Computed values

| Formula | Space group | System | Theory | Remark | Result |
|---|---|---|---|---|---|
| ZnO (zinc oxide) | P42/mnm, tetragonal | (110) slab, film 13.7 angstroms in thickness | r²SCAN+D3(BJ) | - | surface energy 1.31 J/m2 |
| intermetallic CdAl2 | Immm, orthorhombic | - | DFT-LDA | - | density of states within about 0.2 eV of the Fermi level 0.406 states/eV per atom; mean Fermi velocity 12.56 10⁵ m/s |
| Ge2SeTe | Cm | (010) surface, 6.1 Å film | DFT (r2SCAN) | - | electron affinity 4.29 eV |
| (11-20) wurtzite MgTe surface | - | film 6.9 angstroms in thickness | DFT (r2SCAN) | doubtful: it includes the strain energy of another functional's geometry | surface energy 0.38 J/m2 |
| GaAlN2 | P3m1 | - | PBE0@PBE | - | calculated widest gap near the Fermi level 4.640 eV; calculated gap between filled and empty levels 4.640 eV |
| CsKF2 | P4/mmm | (110) surface, 8.6 Å film | DFT (r2SCAN) | - | surface energy 0.12 J/m2 |
| GaAl4P5 (gallium aluminum phosphide) | I-4, tetragonal | (100) slab, film 4.3 angstroms in thickness | DFT (PBEsol) | - | electron affinity 5.09 eV |
| alpha-GeSe | Pnma, orthorhombic | isolated sheet, 3-layer-thick film | rev-vdW-DF2 | - | mean distance to the nearest neighbour 2.565 Å; height between the outermost atoms 13.68 Å; mean spacing of the layers 5.544 Å |